Calculated properties

Within r2SCAN, a freestanding sheet of titanium gallium chloride (TiGaCl6) is found to have an electron affinity of 5.25 eV. monoclinic W2MoS3Se3 (Cm) was studied in PBE (remark: doubtful: it includes the strain energy of another functional's geometry), where its formation energy equals -0.70 eV per atom. A freestanding sheet of Cr2I2ClBr3 was studied in r2SCAN (remark: doubtful: the cell and its end members may not have kept one structure), where its energy of mixing from Cr2Cl3Br3 and Cr2I3Br3 as such sheets equals 0.104 meV/atom. triclinic Sn2Si2SSe7 (P1) was studied in PBE, where its formation energy equals -0.40 eV per atom.